Relaxed structures from a DFT study of Al substituting for Ru at the coincidence interface of RuAl(110) with O-terminated α-quartz SiO2(0001)

They can include metastable forms and reference structures, such as a clean host or a free molecule. Learned potentials proposed many of the starting structures, and made any amorphous part.

A periodic cell (Al67O72Ru65Si30), relaxed in r2SCAN with the first 38 atoms held:
234
Lattice="0 8.4365 0 -14.9137 0 0 -0.4803 -0.4658 24.4985" pbc="T T T"
Si -7.204 1.386 21.048
Si -12.244 1.448 21.085
Si -4.684 5.603 21.059
Si -9.737 5.685 21.062
Si -2.287 1.564 21.209
Si -14.626 5.866 21.15
O -5.94 1.934 21.897
O -3.353 5.96 21.913
O -13.342 0.714 22.037
O -10.944 1.733 22.004
O -10.786 4.905 22.041
O -5.75 5.009 22.131
O -13.321 6.007 22.081
O -8.534 6.11 22.073
O -8.107 0.61 22.187
O -1.005 1.626 22.215
O -3.445 1.168 22.319
O -0.766 5.387 22.341
Al -2.356 5.418 23.339
Al -5.171 1.172 23.378
Al -14.395 1.254 23.397
Ru -10.044 3.383 23.498
Ru -6.549 3.363 23.513
Al -11.093 0.989 23.643
Al -8.234 5.227 23.639
Al -11.251 5.661 23.627
Ru -9.485 7.542 23.556
Ru -12.856 7.611 23.581
Ru -3.693 7.573 23.608
Al -8.305 1.555 23.715
Ru -0.801 3.388 23.709
Al -14.129 5.356 23.68
Ru -6.838 7.683 23.672
Al -2.236 1.227 23.808
Ru -3.743 3.349 23.796
Al -5.337 5.646 23.759
Ru -0.823 7.485 23.801
Ru -12.723 3.238 23.884
Ru -6.243 1.719 1.102
Ru -12.246 1.817 1.056
Ru -3.241 5.912 1.111
Ru -9.248 5.96 1.14
Ru -0.342 6.011 1.144
Ru -9.266 1.728 1.183
Ru -0.244 1.703 1.196
Ru -3.337 1.763 1.184
Al -7.772 3.844 1.162
Al -4.844 3.869 1.242
Ru -12.219 5.93 1.182
Ru -6.302 5.967 1.179
Al -10.744 8.051 1.157
Al -4.757 8.056 1.196
Al -1.739 3.822 1.293
Al -13.812 3.896 1.327
Al -10.642 3.877 1.313
Al -13.651 8.063 1.262
Al -7.78 8.069 1.254
Al -1.862 8.107 1.277
Al -13.687 1.729 3.32
Al -10.761 1.742 3.312
Al -7.737 1.722 3.281
Al -4.815 1.743 3.301
Al -1.791 1.728 3.296
Ru -9.228 3.827 3.345
Ru -3.293 3.836 3.307
Ru -6.293 3.856 3.288
Al -10.723 5.943 3.32
Al -4.754 5.945 3.268
Al -13.727 5.957 3.319
Al -7.794 5.964 3.3
Al -1.796 5.955 3.306
Ru -12.205 8.054 3.313
Ru -9.266 8.07 3.302
Ru -6.261 8.051 3.314
Ru -3.309 8.066 3.312
Ru -0.294 8.061 3.305
Ru -12.227 3.846 3.354
Ru -0.3 3.839 3.374
Ru -9.245 1.74 5.442
Ru -6.272 1.727 5.416
Ru -3.299 1.736 5.392
Ru -0.285 1.733 5.42
Al -7.727 3.845 5.413
Al -1.819 3.839 5.424
Al -4.794 3.851 5.385
Ru -0.313 5.948 5.433
Ru -6.268 5.966 5.382
Ru -3.276 5.959 5.399
Al -13.755 8.046 5.402
Al -10.703 8.058 5.416
Al -7.788 8.062 5.412
Al -4.77 8.066 5.429
Al -1.781 8.071 5.394
Ru -12.236 1.699 5.471
Al -13.679 3.844 5.47
Al -10.759 3.835 5.462
Ru -9.248 5.938 5.452
Ru -12.222 5.963 5.471
Al -1.808 1.745 7.45
Al -4.762 5.975 7.448
Al -10.769 1.732 7.545
Al -7.739 1.728 7.525
Al -4.755 1.74 7.545
Ru -9.231 3.835 7.536
Ru -6.254 3.835 7.509
Ru -0.313 3.84 7.509
Ru -3.329 3.857 7.495
Al -13.768 5.916 7.518
Al -7.735 5.961 7.504
Ru -12.27 8.05 7.547
Ru -6.293 8.078 7.498
Ru -3.224 8.07 7.501
Al -13.743 1.757 7.571
Al -10.734 5.929 7.56
Al -1.8 5.964 7.566
Ru -9.325 8.067 7.632
Ru -0.265 8.06 7.594
Ru -12.186 3.822 7.73
Al -4.735 8.205 9.429
Al -1.865 3.969 9.454
Ru -9.271 1.732 9.624
Al -13.964 3.814 9.625
Al -4.73 3.803 9.643
Al -7.643 3.872 9.603
Ru -9.204 5.924 9.639
Ru -6.173 5.969 9.615
Al -7.617 8.041 9.638
Ru -0.426 1.71 9.677
Ru -12.341 5.841 9.677
Ru -13.586 8.018 9.688
Ru -10.978 8.043 9.714
Al -1.794 7.991 9.677
Ru -6.265 1.771 9.761
Ru -3.138 1.775 9.755
Ru -3.414 6.022 9.764
Ru -0.3 5.951 9.799
Ru -12.317 1.763 9.857
Ru -10.389 3.822 9.877
Ru -12.229 3.64 11.438
Ru -9.311 7.922 11.489
Al -7.805 1.649 11.609
Al -10.837 5.956 11.632
Al -4.871 6.757 11.632
Al -4.682 1.598 11.716
Al -1.47 2.611 11.738
Al -1.954 5.675 11.726
Al -7.596 6.013 11.745
Al -14.104 1.083 11.769
Al -13.631 6.262 11.938
Al -10.507 1.851 11.984
O -4.636 -0.012 12.669
O -2.258 4.004 12.661
O -7.666 4.63 12.794
O -14.497 8.02 12.808
O -8.911 2.407 12.889
O -13.526 4.629 12.884
O -12.001 6.659 12.937
O -6.291 6.734 12.893
O -14.92 2.377 12.964
O -10.488 0.409 13.086
O -4.53 2.681 13.076
O -1.844 6.67 13.144
Si -3.469 3.637 13.758
Si -8.403 3.676 13.796
Si -0.846 7.685 13.842
Si -5.711 7.938 13.822
Si -14.073 3.479 13.883
Si -11.275 7.726 13.945
O -6.802 0.593 14.291
O -4.182 4.98 14.314
O -1.686 0.549 14.353
O -9.655 4.406 14.538
O -12.938 2.665 14.729
O -12.382 0.079 14.814
O -7.428 3.058 14.946
O -14.993 4.307 14.923
O -10.246 6.949 14.933
O -2.726 2.901 14.991
O -15.07 6.996 15.134
O -4.984 7.331 15.123
Si -2.122 1.531 15.571
Si -7.084 1.61 15.557
Si -9.69 5.603 15.637
Si -4.491 5.87 15.633
Si -12.361 1.458 15.658
Si -14.677 5.61 15.836
O -10.851 1.755 16.16
O -13.111 5.681 16.215
O -8.195 5.841 16.214
O -5.736 1.709 16.428
O -0.807 1.894 16.42
O -8.318 1.065 16.451
O -3.116 6.049 16.453
O -3.218 0.878 16.564
O -5.645 5.228 16.573
O -10.645 5.162 16.864
O -13.272 1.207 16.962
Si -9.715 1.321 17.241
O -0.62 5.438 17.183
Si -7.079 5.414 17.317
Si -4.574 1.149 17.399
Si -12.119 5.422 17.463
Si -14.742 1.383 17.584
Si -2.155 5.544 17.64
O -10.117 -0.05 18.013
O -5.008 -0.246 18.069
O -7.482 4.041 18.075
O -2.612 4.082 18.12
O -0.384 -0.01 18.178
O -9.571 2.511 18.324
O -12.627 4.116 18.266
O -7.001 6.577 18.438
O -12.097 6.7 18.452
O -4.351 2.215 18.597
O -14.677 2.484 18.761
O -2.202 6.602 18.861
Si -8.572 3.479 19.148
Si -6.033 7.628 19.184
Si -11.094 7.764 19.154
Si -3.546 3.437 19.256
Si -13.645 3.556 19.386
Si -1.236 7.78 19.384
O -6.895 0.392 19.814
O -11.959 0.529 19.79
O -4.535 4.553 19.838
O -9.348 4.717 19.822
O -14.524 4.759 20
O -2.18 0.448 20.071
O -10.294 7.034 20.349
O -7.909 2.66 20.359
O -5.214 6.968 20.391
O -2.614 2.959 20.496
O -15.123 7.244 20.504
O -12.82 2.869 20.577

A periodic cell (Al67O72Ru65Si30), relaxed in r2SCAN with the first 38 atoms held:
234
Lattice="0 8.4365 0 -14.9137 0 0 -0.4803 -0.4658 24.4985" pbc="T T T"
Si -7.204 1.386 21.048
Si -12.244 1.448 21.085
Si -4.684 5.603 21.059
Si -9.737 5.685 21.062
Si -2.287 1.564 21.209
Si -14.626 5.866 21.15
O -5.94 1.934 21.897
O -3.353 5.96 21.913
O -13.342 0.714 22.037
O -10.944 1.733 22.004
O -10.786 4.905 22.041
O -5.75 5.009 22.131
O -13.321 6.007 22.081
O -8.534 6.11 22.073
O -8.107 0.61 22.187
O -1.005 1.626 22.215
O -3.445 1.168 22.319
O -0.766 5.387 22.341
Al -2.356 5.418 23.339
Al -5.171 1.172 23.378
Al -14.395 1.254 23.397
Ru -10.044 3.383 23.498
Ru -6.549 3.363 23.513
Al -11.093 0.989 23.643
Al -8.234 5.227 23.639
Al -11.251 5.661 23.627
Ru -9.485 7.542 23.556
Ru -12.856 7.611 23.581
Ru -3.693 7.573 23.608
Al -8.305 1.555 23.715
Ru -0.801 3.388 23.709
Al -14.129 5.356 23.68
Ru -6.838 7.683 23.672
Al -2.236 1.227 23.808
Ru -3.743 3.349 23.796
Al -5.337 5.646 23.759
Ru -0.823 7.485 23.801
Ru -12.723 3.238 23.884
Ru -6.245 1.722 1.104
Ru -12.25 1.82 1.052
Ru -3.241 5.916 1.111
Ru -9.247 5.963 1.137
Ru -0.347 6.016 1.145
Ru -9.265 1.731 1.181
Ru -0.246 1.707 1.199
Ru -3.338 1.765 1.185
Al -7.771 3.845 1.159
Al -4.844 3.872 1.244
Ru -12.221 5.935 1.178
Ru -6.305 5.97 1.178
Al -10.743 8.055 1.157
Al -4.762 8.06 1.196
Al -1.743 3.825 1.292
Al -13.823 3.901 1.318
Al -10.64 3.88 1.307
Al -13.652 8.068 1.26
Al -7.784 8.073 1.258
Al -1.861 8.112 1.278
Al -13.697 1.737 3.328
Al -10.759 1.749 3.307
Al -7.747 1.726 3.291
Al -1.792 1.736 3.303
Al -4.816 1.751 3.304
Ru -9.226 3.833 3.331
Ru -3.292 3.845 3.31
Ru -12.24 3.851 3.324
Ru -6.296 3.862 3.284
Al -10.727 5.949 3.308
Al -13.739 5.965 3.313
Al -7.794 5.975 3.304
Al -4.755 5.954 3.267
Al -1.801 5.967 3.316
Ru -12.209 8.063 3.313
Ru -9.274 8.076 3.312
Ru -6.266 8.061 3.317
Ru -3.313 8.076 3.304
Ru -0.29 8.071 3.31
Ru -0.309 3.85 3.372
Ru -6.275 1.745 5.424
Ru -0.294 1.74 5.441
Ru -3.3 1.759 5.399
Al -10.791 3.846 5.394
Al -7.719 3.853 5.404
Al -4.793 3.863 5.375
Al -1.817 3.859 5.439
Ru -9.258 5.929 5.444
Ru -12.24 5.968 5.437
Ru -6.261 5.975 5.389
Ru -3.288 5.972 5.407
Ru -0.315 5.979 5.45
Al -13.731 8.068 5.423
Al -10.717 8.064 5.439
Al -7.795 8.074 5.419
Al -4.765 8.083 5.424
Al -1.807 8.087 5.368
Ru -12.233 1.72 5.458
Ru -9.259 1.76 5.464
Al -13.696 3.855 5.45
Al -7.741 1.729 7.542
Al -4.752 1.764 7.545
Al -1.827 1.795 7.481
Ru -9.258 3.835 7.502
Ru -6.282 3.861 7.546
Ru -3.359 3.887 7.507
Ru -0.3 3.868 7.522
Al -13.739 5.943 7.532
Al -10.785 5.975 7.516
Al -7.734 5.99 7.465
Al -4.766 6.009 7.486
Ru -6.265 8.103 7.499
Ru -3.216 8.094 7.501
Al -10.782 1.702 7.582
Al -13.708 1.779 7.572
Ru -12.149 3.84 7.643
Al -1.814 5.967 7.569
Ru -9.264 8.045 7.621
Ru -12.285 8.07 7.561
Ru -0.323 8.093 7.562
Al -4.724 8.218 9.442
Al -1.864 3.96 9.457
Al -13.829 3.856 9.59
Ru -7.899 3.993 9.564
Ru -6.265 5.995 9.602
Ru -9.252 1.668 9.675
Ru -6.238 1.847 9.727
Ru -0.392 1.772 9.667
Al -4.768 3.879 9.681
Ru -12.285 5.926 9.674
Ru -9.259 6.106 9.652
Ru -13.812 8.036 9.663
Al -1.8 8.049 9.694
Al -10.965 8.102 9.67
Al -7.534 8.176 9.675
Ru -3.17 1.801 9.776
Ru -10.453 3.865 9.774
Ru -0.308 5.948 9.813
Ru -3.385 6.043 9.772
Ru -12.313 1.732 9.867
Ru -12.21 3.599 11.489
Ru -9.212 7.644 11.47
Al -7.731 2.499 11.556
Al -4.913 6.683 11.602
Al -4.726 1.558 11.722
Al -1.51 2.569 11.728
Al -10.866 5.8 11.7
Al -14.063 1.093 11.777
Al -2.002 5.641 11.751
Al -7.527 5.772 11.803
Al -10.484 1.746 11.894
Al -13.595 6.284 11.921
O -4.785 -0.088 12.626
O -2.289 3.96 12.668
O -7.507 4.177 12.688
O -13.572 4.617 12.826
O -14.469 8 12.806
O -10.44 0.26 12.932
O -9.021 2.339 12.942
O -14.942 2.351 12.972
O -6.288 6.513 12.988
O -11.989 6.591 12.993
O -4.547 2.601 13.118
O -1.791 6.611 13.169
Si -3.48 3.573 13.776
Si -0.81 7.655 13.846
Si -5.768 7.816 13.834
Si -14.087 3.474 13.856
Si -8.435 3.543 13.87
Si -11.24 7.705 13.92
O -6.861 0.452 14.345
O -1.685 0.501 14.347
O -4.187 4.91 14.345
O -9.553 4.521 14.484
O -12.323 0.138 14.738
O -12.919 2.698 14.71
O -14.985 4.31 14.909
O -7.502 2.94 15.035
O -2.714 2.852 15.001
O -10.217 7.002 14.972
O -4.95 7.288 15.119
O -15.022 7 15.151
Si -12.322 1.488 15.624
Si -7.088 1.483 15.601
Si -2.095 1.486 15.57
Si -4.462 5.833 15.646
Si -9.638 5.66 15.652
Si -14.647 5.598 15.833
O -10.804 1.77 16.133
O -13.076 5.648 16.2
O -8.145 5.867 16.233
O -5.709 1.637 16.409
O -0.762 1.856 16.387
O -3.078 6.023 16.444
O -8.297 0.967 16.536
O -3.173 0.844 16.593
O -5.613 5.21 16.607
O -10.606 5.159 16.845
O -13.224 1.204 16.931
O -0.582 5.424 17.185
Si -9.713 1.305 17.257
Si -7.046 5.411 17.345
Si -4.541 1.126 17.403
Si -12.086 5.407 17.452
Si -14.694 1.378 17.562
Si -2.118 5.538 17.641
O -10.15 -0.053 18.02
O -4.976 -0.258 18.095
O -7.477 4.037 18.084
O -2.58 4.085 18.139
O -15.242 -0.005 18.187
O -9.569 2.509 18.322
O -12.578 4.107 18.27
O -12.094 6.684 18.441
O -6.977 6.57 18.466
O -4.344 2.23 18.572
O -14.644 2.5 18.719
O -2.172 6.618 18.841
Si -8.573 3.478 19.152
Si -6.017 7.633 19.202
Si -11.114 7.755 19.162
Si -3.541 3.443 19.253
Si -13.624 3.564 19.377
Si -1.21 7.794 19.378
O -6.888 0.401 19.809
O -11.981 0.519 19.792
O -4.533 4.566 19.825
O -9.35 4.721 19.817
O -14.507 4.766 19.99
O -2.161 0.464 20.055
O -7.917 2.659 20.364
O -10.304 7.031 20.353
O -5.21 6.982 20.419
O -2.629 2.96 20.505
O -15.12 7.248 20.512
O -12.819 2.868 20.576

A periodic cell (Al66O72Ru66Si30), relaxed in r2SCAN with the first 38 atoms held:
234
Lattice="0 8.4365 0 -14.9137 0 0 -0.4803 -0.4658 24.4985" pbc="T T T"
Si -7.204 1.386 21.048
Si -12.244 1.448 21.085
Si -4.684 5.603 21.059
Si -9.737 5.685 21.062
Si -2.287 1.564 21.209
Si -14.626 5.866 21.15
O -5.94 1.934 21.897
O -3.353 5.96 21.913
O -13.342 0.714 22.037
O -10.944 1.733 22.004
O -10.786 4.905 22.041
O -5.75 5.009 22.131
O -13.321 6.007 22.081
O -8.534 6.11 22.073
O -8.107 0.61 22.187
O -1.005 1.626 22.215
O -3.445 1.168 22.319
O -0.766 5.387 22.341
Al -2.356 5.418 23.339
Al -5.171 1.172 23.378
Al -14.395 1.254 23.397
Ru -10.044 3.383 23.498
Ru -6.549 3.363 23.513
Al -11.093 0.989 23.643
Al -8.234 5.227 23.639
Al -11.251 5.661 23.627
Ru -9.485 7.542 23.556
Ru -12.856 7.611 23.581
Ru -3.693 7.573 23.608
Al -8.305 1.555 23.715
Ru -0.801 3.388 23.709
Al -14.129 5.356 23.68
Ru -6.838 7.683 23.672
Al -2.236 1.227 23.808
Ru -3.743 3.349 23.796
Al -5.337 5.646 23.759
Ru -0.823 7.485 23.801
Ru -12.723 3.238 23.884
Ru -6.244 1.723 1.103
Ru -12.249 1.822 1.054
Ru -3.242 5.917 1.11
Ru -9.247 5.964 1.139
Ru -0.344 6.017 1.145
Ru -9.266 1.733 1.182
Ru -0.245 1.707 1.198
Ru -3.339 1.767 1.184
Al -7.772 3.847 1.161
Al -4.844 3.874 1.241
Ru -12.22 5.934 1.18
Ru -6.305 5.972 1.178
Al -10.743 8.055 1.16
Al -4.76 8.061 1.198
Al -1.74 3.826 1.29
Al -13.819 3.902 1.321
Al -10.641 3.882 1.312
Al -13.65 8.068 1.261
Al -7.783 8.075 1.257
Al -1.865 8.112 1.276
Al -13.692 1.738 3.326
Al -7.741 1.731 3.289
Al -1.792 1.738 3.299
Al -10.762 1.752 3.313
Al -4.816 1.753 3.305
Ru -9.226 3.837 3.338
Ru -3.289 3.846 3.303
Ru -12.238 3.854 3.338
Ru -6.293 3.867 3.281
Al -13.73 5.968 3.317
Al -10.727 5.952 3.317
Al -7.795 5.977 3.306
Al -4.753 5.957 3.267
Al -1.801 5.967 3.31
Ru -12.209 8.064 3.314
Ru -9.269 8.079 3.309
Ru -6.264 8.064 3.317
Ru -3.309 8.078 3.31
Ru -0.296 8.071 3.302
Ru -0.305 3.851 3.373
Ru -6.273 1.753 5.426
Ru -3.295 1.753 5.397
Ru -0.292 1.751 5.427
Al -10.789 3.85 5.409
Al -7.717 3.862 5.402
Al -4.781 3.866 5.365
Al -1.824 3.858 5.432
Ru -6.259 5.978 5.389
Ru -3.28 5.978 5.403
Ru -0.316 5.964 5.434
Al -13.759 8.065 5.401
Al -10.705 8.073 5.423
Al -7.791 8.083 5.415
Al -4.769 8.087 5.426
Al -1.784 8.087 5.387
Ru -12.237 1.711 5.475
Ru -9.254 1.766 5.46
Al -13.685 3.858 5.461
Ru -9.257 5.944 5.458
Ru -12.233 5.98 5.467
Al -7.744 1.729 7.539
Al -4.745 1.762 7.542
Al -1.812 1.776 7.472
Ru -9.24 3.847 7.523
Ru -6.267 3.86 7.536
Ru -3.352 3.884 7.503
Ru -0.31 3.862 7.514
Al -13.767 5.933 7.524
Al -10.755 5.958 7.546
Al -7.73 6.014 7.46
Al -4.756 6.011 7.467
Ru -6.278 8.109 7.505
Ru -3.217 8.094 7.497
Al -10.767 1.735 7.567
Al -13.734 1.78 7.562
Al -1.803 5.981 7.566
Ru -12.276 8.062 7.556
Ru -0.275 8.083 7.586
Ru -12.158 3.839 7.705
Ru -9.326 8.08 7.671
Al -4.714 8.221 9.437
Al -1.858 3.975 9.456
Al -13.939 3.847 9.63
Ru -7.833 3.975 9.553
Ru -6.235 5.992 9.584
Ru -9.177 6.067 9.608
Ru -9.248 1.683 9.67
Ru -0.385 1.734 9.672
Ru -6.238 1.83 9.727
Al -4.754 3.86 9.675
Ru -12.327 5.857 9.682
Ru -13.618 8.047 9.684
Al -1.799 8.032 9.683
Al -7.547 8.148 9.689
Ru -12.28 1.797 9.849
Ru -3.151 1.8 9.768
Ru -10.395 3.893 9.802
Ru -3.396 6.04 9.767
Ru -0.304 5.976 9.794
Ru -11.029 8.085 9.751
Ru -12.217 3.586 11.467
Ru -9.274 7.795 11.471
Al -7.727 2.498 11.552
Al -10.833 5.897 11.642
Al -4.93 6.691 11.598
Al -4.711 1.554 11.712
Al -1.499 2.574 11.724
Al -1.984 5.659 11.734
Al -7.583 5.822 11.74
Al -14.08 1.097 11.781
Al -10.478 1.773 11.938
Al -13.618 6.268 11.931
O -4.779 -0.088 12.625
O -2.281 3.97 12.659
O -7.523 4.233 12.652
O -13.547 4.616 12.841
O -14.485 8.005 12.798
O -8.992 2.365 12.945
O -10.456 0.338 13.037
O -14.935 2.358 12.974
O -11.984 6.619 12.96
O -6.36 6.573 12.95
O -4.537 2.606 13.102
O -1.813 6.626 13.162
Si -3.478 3.586 13.761
Si -0.827 7.665 13.841
Si -5.793 7.839 13.819
Si -14.078 3.475 13.864
Si -8.414 3.588 13.854
Si -11.267 7.718 13.938
O -6.859 0.499 14.332
O -1.69 0.519 14.343
O -4.203 4.919 14.324
O -9.55 4.541 14.472
O -12.928 2.688 14.725
O -12.374 0.11 14.771
O -14.986 4.315 14.906
O -2.718 2.87 14.995
O -7.472 2.991 15.017
O -10.248 6.999 14.984
O -15.04 7.003 15.142
O -4.99 7.283 15.102
Si -12.345 1.472 15.639
Si -7.089 1.526 15.591
Si -2.106 1.501 15.566
Si -4.485 5.835 15.631
Si -9.654 5.662 15.655
Si -14.661 5.606 15.83
O -10.826 1.755 16.139
O -13.092 5.664 16.205
O -8.166 5.879 16.244
O -5.719 1.662 16.416
O -0.778 1.868 16.394
O -3.102 6.029 16.433
O -8.308 1.01 16.512
O -3.19 0.853 16.578
O -5.631 5.207 16.594
O -10.624 5.14 16.837
O -13.243 1.208 16.952
O -0.605 5.43 17.176
Si -9.721 1.31 17.254
Si -7.059 5.411 17.343
Si -4.552 1.132 17.4
Si -12.098 5.405 17.451
Si -14.717 1.381 17.571
Si -2.141 5.542 17.63
O -10.137 -0.055 18.019
O -4.99 -0.257 18.081
O -7.489 4.034 18.075
O -2.6 4.086 18.125
O -0.355 -0.006 18.183
O -9.583 2.509 18.326
O -12.601 4.104 18.261
O -12.084 6.68 18.443
O -6.978 6.562 18.471
O -4.344 2.22 18.581
O -14.666 2.496 18.736
O -2.192 6.616 18.838
Si -8.58 3.476 19.151
Si -6.018 7.631 19.199
Si -11.107 7.755 19.16
Si -3.544 3.44 19.252
Si -13.635 3.56 19.378
Si -1.226 7.787 19.378
O -6.887 0.398 19.811
O -11.975 0.518 19.792
O -4.536 4.559 19.831
O -9.352 4.72 19.818
O -14.511 4.764 19.993
O -2.172 0.455 20.062
O -7.916 2.657 20.359
O -10.299 7.033 20.354
O -5.202 6.981 20.411
O -2.621 2.959 20.498
O -15.127 7.242 20.505
O -12.819 2.867 20.571

A periodic cell (Al67O72Ru65Si30), relaxed in r2SCAN with the first 38 atoms held:
234
Lattice="0 8.4365 0 -14.9137 0 0 -0.4803 -0.4658 24.4985" pbc="T T T"
Si -7.204 1.386 21.048
Si -12.244 1.448 21.085
Si -4.684 5.603 21.059
Si -9.737 5.685 21.062
Si -2.287 1.564 21.209
Si -14.626 5.866 21.15
O -5.94 1.934 21.897
O -3.353 5.96 21.913
O -13.342 0.714 22.037
O -10.944 1.733 22.004
O -10.786 4.905 22.041
O -5.75 5.009 22.131
O -13.321 6.007 22.081
O -8.534 6.11 22.073
O -8.107 0.61 22.187
O -1.005 1.626 22.215
O -3.445 1.168 22.319
O -0.766 5.387 22.341
Al -2.356 5.418 23.339
Al -5.171 1.172 23.378
Al -14.395 1.254 23.397
Ru -10.044 3.383 23.498
Ru -6.549 3.363 23.513
Al -11.093 0.989 23.643
Al -8.234 5.227 23.639
Al -11.251 5.661 23.627
Ru -9.485 7.542 23.556
Ru -12.856 7.611 23.581
Ru -3.693 7.573 23.608
Al -8.305 1.555 23.715
Ru -0.801 3.388 23.709
Al -14.129 5.356 23.68
Ru -6.838 7.683 23.672
Al -2.236 1.227 23.808
Ru -3.743 3.349 23.796
Al -5.337 5.646 23.759
Ru -0.823 7.485 23.801
Ru -12.723 3.238 23.884
Ru -6.244 1.721 1.104
Ru -12.247 1.821 1.053
Ru -3.243 5.913 1.111
Ru -9.245 5.963 1.139
Ru -0.344 6.015 1.144
Ru -9.263 1.731 1.181
Ru -0.245 1.705 1.196
Ru -3.34 1.766 1.183
Al -7.77 3.846 1.163
Al -4.848 3.872 1.247
Ru -12.218 5.931 1.179
Ru -6.303 5.969 1.18
Al -10.743 8.053 1.156
Al -4.759 8.059 1.199
Al -1.739 3.824 1.29
Al -13.817 3.9 1.323
Al -10.637 3.88 1.313
Al -13.649 8.065 1.258
Al -7.779 8.072 1.255
Al -1.865 8.109 1.276
Al -13.689 1.735 3.317
Al -10.762 1.748 3.304
Al -7.733 1.724 3.287
Al -4.818 1.75 3.307
Al -1.793 1.732 3.294
Ru -9.222 3.832 3.346
Ru -3.29 3.842 3.304
Ru -12.23 3.851 3.342
Ru -6.3 3.862 3.295
Al -10.725 5.946 3.313
Al -13.726 5.961 3.318
Al -7.79 5.973 3.308
Al -4.758 5.951 3.275
Al -1.799 5.962 3.308
Ru -12.206 8.058 3.307
Ru -9.268 8.075 3.302
Ru -6.262 8.059 3.318
Ru -3.308 8.071 3.313
Ru -0.291 8.065 3.302
Ru -0.304 3.845 3.372
Ru -9.247 1.743 5.434
Ru -3.294 1.741 5.393
Ru -0.289 1.741 5.415
Ru -6.272 1.752 5.436
Al -10.767 3.837 5.433
Al -1.826 3.849 5.43
Al -7.74 3.851 5.446
Al -4.776 3.86 5.369
Ru -6.269 5.958 5.407
Ru -3.276 5.972 5.402
Ru -0.311 5.955 5.433
Al -13.752 8.052 5.404
Al -10.706 8.063 5.421
Al -7.783 8.068 5.413
Al -4.775 8.074 5.426
Al -1.775 8.078 5.386
Ru -12.237 1.694 5.454
Al -13.683 3.849 5.457
Ru -9.256 5.942 5.452
Ru -12.222 5.972 5.466
Al -10.756 1.738 7.522
Al -7.759 1.719 7.537
Al -4.733 1.74 7.535
Al -1.802 1.766 7.46
Ru -0.317 3.85 7.506
Ru -3.351 3.871 7.509
Al -13.758 5.926 7.528
Al -7.756 5.988 7.507
Al -4.748 6.005 7.46
Ru -6.283 8.092 7.509
Ru -3.205 8.083 7.492
Al -13.737 1.755 7.551
Ru -12.211 3.82 7.633
Ru -9.214 3.832 7.562
Ru -6.245 3.844 7.568
Al -10.722 5.922 7.567
Al -1.797 5.967 7.566
Ru -12.267 8.045 7.559
Ru -9.33 8.056 7.624
Ru -0.267 8.07 7.587
Al -4.694 8.205 9.423
Al -1.843 3.973 9.455
Ru -9.294 1.696 9.614
Al -13.922 3.846 9.611
Ru -7.705 3.925 9.627
Ru -6.187 6 9.598
Al -7.628 8.111 9.639
Ru -0.375 1.726 9.67
Ru -6.21 1.771 9.719
Al -4.743 3.839 9.695
Al -10.536 3.856 9.697
Ru -12.284 5.839 9.686
Ru -9.169 5.976 9.705
Ru -13.59 8.04 9.703
Al -1.78 8.019 9.681
Ru -12.25 1.805 9.812
Ru -3.122 1.795 9.766
Ru -3.387 6.032 9.765
Ru -0.291 5.97 9.789
Ru -11.001 8.068 9.751
Al -7.807 2.03 11.487
Ru -12.248 3.526 11.497
Ru -9.293 7.843 11.474
Al -4.86 6.765 11.611
Al -4.653 1.579 11.714
Al -1.485 2.595 11.732
Al -1.956 5.671 11.729
Al -10.848 5.869 11.671
Al -14.038 1.148 11.796
Al -7.541 5.864 11.757
Al -13.609 6.291 11.927
Al -10.47 1.81 11.961
O -4.65 -0.017 12.669
O -2.268 4.002 12.654
O -13.545 4.642 12.835
O -14.47 8.044 12.797
O -8.927 2.433 12.894
O -7.553 4.546 12.892
O -6.291 6.717 12.865
O -14.954 2.385 12.978
O -11.983 6.65 12.955
O -10.438 0.379 13.065
O -4.543 2.678 13.068
O -1.796 6.66 13.142
Si -3.474 3.629 13.751
Si -0.815 7.696 13.833
Si -5.73 7.919 13.813
Si -14.074 3.495 13.855
Si -8.411 3.652 13.862
Si -11.256 7.734 13.943
O -1.687 0.541 14.341
O -6.822 0.56 14.305
O -4.186 4.969 14.313
O -9.659 4.44 14.54
O -12.938 2.697 14.727
O -12.363 0.116 14.783
O -14.982 4.336 14.898
O -2.731 2.89 14.981
O -7.498 3.005 15.033
O -10.24 6.971 14.957
O -15.037 7.024 15.134
O -4.996 7.313 15.112
Si -12.351 1.484 15.644
Si -7.099 1.55 15.588
Si -2.116 1.524 15.56
Si -4.492 5.86 15.631
Si -9.686 5.624 15.656
Si -14.665 5.625 15.825
O -10.836 1.763 16.152
O -13.099 5.682 16.214
O -8.185 5.841 16.222
O -5.737 1.674 16.432
O -0.797 1.889 16.402
O -3.116 6.047 16.445
O -8.316 0.988 16.493
O -3.206 0.872 16.563
O -5.639 5.216 16.579
O -13.26 1.216 16.948
O -10.637 5.177 16.882
Si -9.719 1.305 17.248
O -0.615 5.446 17.167
Si -7.071 5.411 17.325
Si -4.561 1.14 17.401
Si -12.119 5.421 17.47
Si -14.732 1.387 17.571
Si -2.148 5.549 17.631
O -10.146 -0.059 18.015
O -4.986 -0.252 18.083
O -7.477 4.041 18.087
O -2.601 4.089 18.122
O -0.369 -0.004 18.176
O -9.564 2.502 18.321
O -12.62 4.11 18.266
O -6.99 6.578 18.441
O -12.117 6.691 18.469
O -4.343 2.221 18.586
O -14.676 2.49 18.747
O -2.193 6.611 18.849
Si -8.573 3.476 19.151
Si -6.026 7.63 19.189
Si -11.111 7.756 19.162
Si -3.54 3.441 19.252
Si -13.645 3.556 19.384
Si -1.227 7.786 19.378
O -6.89 0.397 19.811
O -11.97 0.526 19.792
O -4.532 4.557 19.834
O -9.352 4.716 19.822
O -14.523 4.759 19.999
O -2.173 0.451 20.067
O -7.916 2.659 20.366
O -10.3 7.033 20.353
O -5.217 6.972 20.403
O -2.616 2.959 20.497
O -15.122 7.244 20.502
O -12.824 2.867 20.577
